{"compound": "Sb2W", "space_group": "Pa-3", "method": "DFT-PBEsol", "density of states N(E) averaged over approximately E_F ± 0.4 eV [states/eV per atom]": 1.399, "total energy with respect to the Pnnm structure [meV atom⁻¹]": 449.3}
{"compound": "Mg2N", "space_group": "R-3m", "method": "rev-vdW-DF2", "V/N [Å3/atom]": 16.0}